Calculated properties

DFT-HSE06 gives PrTa3O9 in P21/m (remark: 4f levels left out) a theoretical least direct gap of 4.92 eV and a theoretical band gap with spin-orbit coupling of 4.68 eV.
r²SCAN+rVV10 predicts that HfTi<sub>4</sub>N<sub>4</sub> in I4/m, tetragonal has a volume of 10.9 Å³ per atom.
DD-r²SCANH with spin-orbit coupling predicts that Zn<sub>3</sub>SeS<sub>2</sub> in P3m1, trigonal has an excess of the least direct gap over the band gap by DD-r2SCANH of 0.00 eV.
DFT-HSE06 gives MgZnO2 in P3m1 (remark: or more) a least vertical distance from the electrons' band to the next, near its edge, in HSE06 of 3 eV and a least vertical distance from the electrons' band to the next, near its edge, in HSE06, up to 5 eV of 5.00 eV.
DFT-PBEsol predicts that Zr<sub>8</sub>C<sub>3</sub>N<sub>4</sub> in C2/m, monoclinic has a formation energy of -1.46 eV per atom.
r²SCAN+rVV10 predicts that the (111) surface of SnC6P2H18Cl4 in P21/c has a surface energy of 0.16 J/m².
DFT-r2SCAN predicts that the (001) surface of Sr<sub>3</sub>Mg<sub>2</sub>O<sub>5</sub> in Immm, orthorhombic has a surface energy of 0.78 J/m².
DFT-r2SCAN predicts that HfTiInC in P-3m1, trigonal has a shear modulus of 102 GPa and a Young's modulus of 245 GPa.
DFT-r2SCAN gives the (01-11) surface of Fe2Ga3 in P-3m1 a work function of 4.55 eV.
DFT-r2SCAN gives the (132) surface of Sr<sub>2</sub>BeP<sub>2</sub> in Cmc2<sub>1</sub>, orthorhombic a surface energy of 0.74 J/m².
DFT-r2SCAN gives LiHgAsO<sub>4</sub> in Cmcm, orthorhombic a density of 6.42 g/cm³, an energy above competing phases of 51 meV/atom and a cohesive energy of 3.65 eV/atom.
DFT-r2SCAN predicts that interstitial O (O<sub>i</sub>) in Ti<sub>2</sub>V<sub>3</sub>C<sub>4</sub> in C2/m, monoclinic has a binding energy of one added O atom of 4.53 eV, a volume that one added O atom takes up of 1.5 Å³ and a change of the cell's net moment with one O atom added of 0.00 μB.
HSE06+D3 gives CdAlSbTe in R3m, rhombohedral a theoretical band gap of 2.01 eV.
r²SCANh predicts that Cu<sub>16</sub>Hg<sub>6</sub>InGe<sub>8</sub>SbS<sub>32</sub> in Cm, monoclinic (NM calculation) has a formation energy of -0.39 eV per atom.
r²SCAN, with faces that a learned potential relaxed and DFT didn't gives Sr<sub>3</sub>MnTi<sub>2</sub>O<sub>9</sub> in P4/mmm, tetragonal a formation energy of a 5 nm particle, from slabs that a learned potential relaxed and DFT didn't of -3.048 eV per atom.
DFT-r2SCAN gives SrPd<sub>3</sub>Ga<sub>2</sub> in P6/mmm, hexagonal a volume of 18.4 Å³ per atom.